First-principles data

Within GGA-PBEsol, Ta2HfCN2 in #107 is found to have a volume of 11.0 Å³/atom.